compound; case; functional; remark; formation energy (against NH3(g) and H2(g)) [eV]; change in adsorption energy from the clean surface (positive if weaker) [eV]
atomic N adsorbed on Rh(111) precovered with 6.0 Cl per nm²; 1.01 nm² cell; r²SCAN+rVV10//rev-vdW-DF2; "the same calculation in rev-vdW-DF2 missed its lab check on clean surfaces; the slab's lower magnetic state isn't used"; 1.01; 0.67